First-principles data

| Crystal | Symmetry | Case | measured | Functional | Remark | Polycrystalline transverse sound velocity [km/s] | Debye temperature ΘD from the average sound velocity [K] |
|---|---|---|---|---|---|---|---|
| Cd3SbBrCl2 | Pm, #6 | - | - | MACE-MPA-0 (machine-learned potential) | - | 1.081 | 109.1 |
| Lu3InO4F4 | P1, #1 | - | - | PBEsol | - | 2.531 | 358.4 |
| KRb3Pd2O4 | Cm | - | - | PBEsol | - | 2.086 | 269.8 |
| ordered In0.2Ga0.8P | R3m, #160 | - | - | PBEsol | - | 3.299 | 394.6 |
| Na2Al2Se3S | P1, #1 | - | - | PET-OMat-S (machine-learned potential) | - | 1.847 | 205.6 |
| AgAu2TlTiS4 | P-42m, #111 | - | - | PBEsol | - | 1.156 | 135.1 |
| ZrTa2TiSi2 | Cm, #8 | - | - | PBEsol | - | 3.570 | 464.1 |
| ordered BaAs1.25P1.75 | P1, #1 | - | - | PBEsol | - | 2.148 | 241.2 |
| ordered Ga0.5Al0.5As | P2/m, #10 | - | - | r²SCAN | - | 3.112 | 359.0 |
| ScBiV2O8 | I-4m2, #119 | - | - | PET-OMAD-S (machine-learned potential) | - | 2.873 | 410.0 |
| ordered AlP0.25As0.75 | P-4m2, #115 | - | - | PBEsol+D3(BJ) | - | 3.431 | 407.9 |
| Sr2AlFeO6 | Fm-3m, #225 | - | - | HSE06 | not the ground state | 4.608 | 690.4 |
| ScAlO3 | P21/m, #11 | - | ScAlO3 (perovskite, Pnma): transverse speed of sound 5.72 km/s (isotropic aggregate) | r²SCAN | - | 4.808 | 699.9 |
| 2H-SiC | P63mc, #186 | wurtzite input cell | SiC (3C, F-43m): Debye temperature 1200 K (quoted as acoustic-phonon Debye temperature, approximate); SiC (phase not stated): transverse speed of sound 7.49 km/s | r²SCAN | - | 7.925 | 1191 |
| Cd4Zn2Se2TeS3 | P1, #1 | - | - | PET-MAD-S 1.6 (machine-learned potential) | - | 1.920 | 217.4 |
| Sn | Cmcm, #63 | - | Sn (I41/amd): Debye temperature 200 K (calorimetric, limit T to 0 K); Sn (β-Sn (white), I41/amd): transverse speed of sound 1650 m/s (293 K) | PBEsol | - | 1.841 | 182.5 |